First-principles data

We ran DFT (r2SCAN) on tetragonal AcBiTe (space group #129) and found that its density is 8.73 g/cm³, its energy above competing phases is -78 meV/atom, its cohesive energy is 4.13 eV/atom and its states at Fermi level is 0.09 per eV per atom.

When orthorhombic Y2NbO4N (space group #62) is calculated with hybrid DFT (HSE06), the calculated least direct gap is 4.22 eV.

We ran hybrid DFT (HSE06) on tetragonal CaTiN2 (space group #129) and found that its calculated least direct gap is 1.93 eV.

We ran r²SCAN+rVV10 on brizziite (NaSbO3) and found that its density is 5.01 g/cm³, its energy above competing phases is -75 meV/atom and its cohesive energy is 4.33 eV/atom. Experimentally, it has a density of 4.95 g/cm³ (brizziite, calculated from X-ray cell).

We ran DFT (r2SCAN) on tetragonal Y2MgNi2 (space group #127) and found that its share of sunlight that a flat surface absorbs is 35 %, its plasmonic quality −ε1/ε2 at 250 nm is 0.63, its reflectance at 250 nm is 46 % and its transmittance of daylight through a film 10 nm thick is 27 %.

We ran r²SCAN+rVV10 on monoclinic NiTi2Te4 (space group #12) and found that its largest atomic moment is 0.53 μB, its magnetisation is 0.00 T and its size of the spin polarisation at Fermi level is 44 %.

We ran DFT (r2SCAN) on rhombohedral HfZrB2O (space group #160) and found that its magnetic moment is 0.0 μB/atom.

When tetragonal TiNb10Cu (space group #99) is calculated with linear response in r²SCAN, the electron-phonon coupling λ is 1.46.

We ran DFT (r2SCAN) on tetragonal Cs3BeI4Br (space group #140) and found that its density is 4.10 g/cm³, its energy above competing phases is 29 meV/atom and its cohesive energy is 2.86 eV/atom.

We ran r²SCAN+D4 on trigonal MoBTe3 (space group #164) and found that its formation energy is -0.1 eV/atom.

We ran r²SCAN+rVV10 on hexagonal PrRh2IrB2 (space group #180) and found that its density is 11.46 g/cm³, its energy above competing phases is 30 meV/atom and its states at Fermi level is 0.47 per eV per atom.

When TlAuCl4 (space group P-1) is calculated with r²SCAN, of the electrons alone, at long wavelengths, the birefringence is 0.539 and the refractive index is 2.109.